{"formula": "BiSbSe2Te", "sg": "C2/m", "case": "sheet, 2 layers", "xc": "PBE+D3(BJ)", "cleaving energy [J/m2]": 0.42}
{"formula": "tungsten(VI) sulfide (WS3)", "sg": "P4/ncc, No. 130", "case": "free-standing 2D crystal, 1L nanosheet", "xc": "PBE+D3(BJ)", "cleaving energy [J/m2]": 0.40}
{"formula": "Mg1 P2 S6 Ti1", "sg": "C2, No. 5", "case": "free-standing 2D crystal, 1L nanosheet", "xc": "PET-OMat-S (machine-learned potential)", "remark": "not the ground state; doubtful: it includes the strain energy of another functional's geometry", "cleaving energy [J/m2]": -0.11}
{"formula": "Janus SnSSe", "sg": "P3m1", "case": "sheet, 4 layers", "xc": "MACE-MPA-0+D3(BJ) (machine-learned potential)", "cleaving energy [J/m2]": 0.39}
{"formula": "2H-gallium monosulfide", "case": "free-standing 2D crystal, 4-layer slab", "xc": "PET-OMat-S+D3(BJ) (machine-learned potential)", "cleaving energy [J/m2]": 0.30}
{"formula": "diantimony trisulfide (Sb2S3)", "sg": "Pnma, No. 62", "case": "free-standing 2D crystal, 1L nanosheet", "xc": "PBE+D3(BJ)", "cleaving energy [J/m2]": 0.58}
{"formula": "TiSnSSe3", "sg": "Pm", "case": "sheet, 3 layers", "xc": "PBE+D3(BJ)", "cleaving energy [J/m2]": 0.39}
{"formula": "Ga1 In1 S1 Se1", "sg": "R3m, No. 160", "case": "free-standing 2D crystal, 2-layer slab", "xc": "PBE+D3(BJ)", "cleaving energy [J/m2]": 0.32}